Calculations on NbRu₃O₈ (C2/m) (pressure: 5 GPa) with DFT-PBEsol yield a lattice parameter along the a axis of 9.152 angstrom, a b-axis length of 6.004 angstrom, a cell length c of 4.592 angstrom, a D_calc of 6.900 g cm⁻³ and a mean nearest-neighbour (NN) spacing of 1.945 angstrom.